Computed values

DFT-r2SCAN predicts that a neutral N vacancy in ZnMn4N5 (space group I4/m) has a neutral vacancy formation energy E_f for the highest-electronegativity element of 0.46 eV and a change in total cell magnetization due to one vacancy of 0.30 Bohr magnetons.